DFT results

Crystal; Space group; Case; Theory; Remark; Theoretical band gap [eV]; experimental value
orthorhombic MnFeGe2; Pmm2, orthorhombic; -; r2SCAN meta-GGA; -; 0.00; -
triclinic NiMo3Te4; P1, triclinic; -; r²SCAN+rVV10; -; 0.00; -
rhombohedral Be2InSi2N5; R-3m, rhombohedral; -; r2SCAN meta-GGA; -; 1.73; -
rhombohedral SiO2(NO2)(NO3); R-3m, rhombohedral; -; HSE06+D3; -; 3.20; -
Rb2Bi3Sc2TiOs3O18; P3; -; HSE06 hybrid DFT; -; 1.37; -
monoclinic Li3RuO4; P2/c, monoclinic; -; HSE06 hybrid DFT; -; 2.82; -
hexagonal ZrTa5C2; P-6m2, hexagonal; -; r2SCAN meta-GGA; -; 0.00; -
trigonal CdSb4Te4; P-3m1, trigonal; -; r²SCAN+D4; -; 0.00; -
monoclinic CsK2Si2NH4F20; P21, monoclinic; start: r²SCAN; GW (G0W0@r²SCAN); -; 10.55; -
tetragonal Nd2Zr3N3; P4/n, tetragonal; -; r2SCAN meta-GGA; 4f levels left out; 0.00; -
monoclinic Th10Hf5TiO32; P2, monoclinic; -; DD-r²SCANH with spin-orbit coupling; -; 5.92; -
tetragonal PbF2; P41212, tetragonal; -; G0W0 with spin-orbit coupling; -; 6.51; PbF2 (phase not stated): band gap 5.8 eV (300 K)